lone platinum adatom on suspended monolayer 1H-WSe₂ with one W and three of its coordinating Se atoms missing, cut from the upper surface, where it lands from above / r²SCAN+rVV10 (remark: this method missed its lab check) / height above the sheet's mid-plane: -0.48 Å